C1 Ga1 Hf2 (#160) was studied in GGA-PBEsol, where its elastic Debye temperature equals 392.8 K.